Simulation summary

According to r2SCAN+DMFT at 600 K with no U on the anions, paramagnetic, at long wavelengths, KMn2(PO4)3 in R-3c, rhombohedral (double counting: following, kelvin: 600, wavelength: 633) has a static electronic refractive index (DFT+DMFT) of 1.94.